At the r2SCAN+rVV10 level, substitutional Pt on the Ag site in AgGeTaO5 in C2/c, No. 15 (1 out of 4) shows a cell spin magnetic moment of 1 μB and a largest atomic spin magnetic moment of 0.680 μB.
At the DFT (PBEsol) level, N substituting for O in BaTlO6I in P312 (1 in 18) shows a cell spin magnetic moment of 1 μB and a largest atomic spin magnetic moment of 0.692 μB.
At the DFT (PBEsol) level, a neutral Cr-on-Co antisite in MgCoCrS4 in Imma (28-atom cell) shows a cell spin magnetic moment of 15 μB and a largest atomic spin magnetic moment of 2.738 μB.
At the r2SCAN+rVV10 level, Bi substituting for Zr in Sr2ZrPbO6 in P21/c (1 in 4) shows a cell spin magnetic moment of 0.999 μB and a largest atomic spin magnetic moment of 0.132 μB.
At the r2SCAN meta-GGA level, neutral antisite Cu on the Fe sublattice in AgCuFe2O4 in P-6m2, No. 187 (32-atom simulation cell) (remark: doubtful) shows a cell spin magnetic moment of 33 μB and a largest atomic spin magnetic moment of 4.050 μB.
According to DFT-LDA, substitutional Br on the Se site (site 1 of 6) in a sheet of WMo4S4Se6 (1 out of 12) (remark: doubtful) has a cell spin magnetic moment of 0.275 μB and a largest atomic spin magnetic moment of 0.071 μB.
At the r2SCAN meta-GGA level, I substituting for Se in RbCrSe2 in P-3m1 (1 in 18) shows a cell spin magnetic moment of 28 μB and a largest atomic spin magnetic moment of 3.438 μB.
According to r2SCAN+D3(BJ)-ATM, substitutional Bi on the Te site in Zn4Se3Te in Pmm2, No. 25 (1 out of 4) (remark: doubtful: the moment doesn't fit the electron count, so bands are partly filled on this k-mesh) has a cell spin magnetic moment of 0.778 μB and a largest atomic spin magnetic moment of 0.178 μB.